Simulation summary

| compound | symmetry | functional | result |
|---|---|---|---|
| Ga3Sb4BN8 | P3m1 | rMS-RPBEl | D(E) averaged from about 0.4 eV below to about 0.4 eV above E_F 0.243 states/eV per atom |
| V2Sb | I4/mmm | vdW-DF-C09 | atomic volume 15.7 A^3/atom |